DFT results

crystal	space group	method	lowest zone-center optical phonon frequency (negative if imaginary) [cm⁻¹]
Sr3Sc4O9	R-3, rhombohedral	rigid-ion Morse (force field)	-128.6
L21 TiNi2Ga	-	HSE12s	104.5